At the r2SCAN+rVV10 level, the (11-20) surface of Ru2PtNiAl4 [R-3m] (6.3 Å film) shows a surface energy per unit area of 2.29 J/m².
According to DFT (PBEsol), a (100) slab of CaRhSi [P4/nmm] (8.2 Å film) has a surface energy per unit area of 1.31 J/m².
According to WC, a (10-10) slab of B$_{6}$HfSc$_{2}$ [P6/mmm] (18.8 Å film) (remark: doubtful: it includes the strain energy of another functional's geometry) has a surface energy per unit area of 3.40 J/m².
At the LDA (VWN) level, the (100) surface of YHfSb [P4/nmm] (8.5 Å film) (remark: doubtful: it includes the strain energy of another functional's geometry) shows a surface energy per unit area of 1.65 J/m².
At the r2SCAN+D3(BJ)-ATM level, a (110) slab of Hf$_{5}$MoRu$_{4}$ [P4/mmm] (4.5 Å film) (remark: doubtful: it includes the strain energy of another functional's geometry) shows a surface energy per unit area of 2.50 J/m².
At the PET-MAD-S 1.6 (machine-learned potential) level, a (110) slab of CuHf$_{2}$Pd [P4/mmm] (9.2 Å film) shows a surface energy per unit area of 1.75 J/m².
According to DFT (r2SCAN), the (101) surface of La2Cu2Ga [P4/mbm] (3.5 Å film) has a surface energy per unit area of 1.05 J/m².
According to DFT (r2SCAN), a (10-11) slab of AlCu$_{4}$ [P-3m1] (9.0 Å film) has a surface energy per unit area of 1.45 J/m².
At the DFT (LDA) level, a (001) slab of AlBiO$_{3}$ [Pcca] (9.8 Å film) (remark: doubtful: it includes the strain energy of another functional's geometry) shows a surface energy per unit area of 1.70 J/m².
According to hybrid DFT (HSE06), the (010) surface of PdIrTe3 [Cmc21] (10.4 Å film) (remark: doubtful: it includes the strain energy of another functional's geometry) has a surface energy per unit area of 0.61 J/m².
According to PBEsol+SOC, a (010) slab of Cu$_{3}$NiPt [Imm2] (3.5 Å film) (remark: doubtful: it includes the strain energy of another functional's geometry) has a surface energy per unit area of 2.00 J/m².
According to r2SCAN+SOC, the (110) surface of RuIr3 [P4/mmm] (5.7 Å film) has a surface energy per unit area of 3.21 J/m².
According to DFT (LDA), the (110) surface of Ti5Ru3 [P4/mmm] (8.6 Å film) (remark: doubtful: it includes the strain energy of another functional's geometry) has a surface energy per unit area of 2.65 J/m².
According to r2SCAN+SOC, a (11-20) slab of Hf$_{2}$S [P6$_{3}$/mmc] (10.0 Å film) (remark: doubtful: it includes the strain energy of another functional's geometry) has a surface energy per unit area of 1.96 J/m².
At the DFT (r2SCAN) level, a (100) slab of Br$_{4}$CaK$_{2}$ [C2/m] (6.1 Å film) shows a surface energy per unit area of 0.18 J/m².
At the DFT (PBEsol) level, a (10-10) slab of Bi$_{2}$SnZr$_{6}$ [P-62m] (6.7 Å film) shows a surface energy per unit area of 1.45 J/m².
At the r2SCAN+D3(BJ)-ATM level, a (100) slab of Pt$_{4}$Si$_{3}$Sr$_{2}$ [I-4m2] (6.2 Å film) (remark: doubtful: it includes the strain energy of another functional's geometry) shows a surface energy per unit area of 1.34 J/m².
At the DFT (r2SCAN) level, the (11-20) surface of Sc4C2SSe [P-6m2] (5.2 Å film) shows a surface energy per unit area of 1.79 J/m².
According to hybrid DFT (HSE06), a (110) slab of FeIrRuSi [F-43m] (8.3 Å film) (remark: doubtful: it includes the strain energy of another functional's geometry) has a surface energy per unit area of 2.18 J/m².
According to vdW-DF3-opt2, the (001) surface of RbCuTe3 [C2/c] (11.5 Å film) (remark: doubtful: it includes the strain energy of another functional's geometry) has a surface energy per unit area of 0.36 J/m².
At the DFT (r2SCAN) level, a (001) slab of O$_{2}$Pb [Pnma] (5.6 Å film) shows a surface energy per unit area of 1.34 J/m².
At the SG4 level, a (110) slab of Ac$_{2}$Cu$_{2}$O$_{5}$ [C2/m] (7.8 Å film) (remark: doubtful: it includes the strain energy of another functional's geometry) shows a surface energy per unit area of 0.92 J/m².
At the DFT (LDA) level, a (100) slab of BaIrZr [P4/nmm] (9.3 Å film) (remark: doubtful: it includes the strain energy of another functional's geometry) shows a surface energy per unit area of 1.12 J/m².
According to DFT (r2SCAN), a (110) slab of Al$_{5}$Ni$_{4}$Ti [P4/mmm] (8.0 Å film) has a surface energy per unit area of 1.79 J/m².